Calculated properties

| Compound | Symmetry | System | Method | Remark | Electron effective mass m* [mₑ] |
|---|---|---|---|---|---|
| Li4Ba2SrCaP4 | C2/m | +1.5% uniaxial strain along [100], other dimensions held | PBEsol | doubtful | 0.45 |
| Al2InGaSe2S2 | P1 | - | rev-vdW-DF2 | doubtful: it relaxed to a cell whose proportions differ from the given one's by over 8% | 0.53 |
| At2Ca | P-3m1 | biaxially strained by +2% in the (0001) plane | r2SCAN+D3(BJ) | - | 0.22 |
| AuBa2BrS2 | R-3m | - | BEEF-vdW | - | 0.66 |
| titanite-type CaGe2O5 | C2/c | - | PBEsol | - | 0.34 |
| SnH8 | I-4m2 | at 1 GPa | HSE06+D3 | - | 0.55 |
| Be3Cd5S7Te | Cm | - | WC | - | 0.19 |
| Mg4O7Zn3 | R3m | - | PBEsol | - | 0.32 |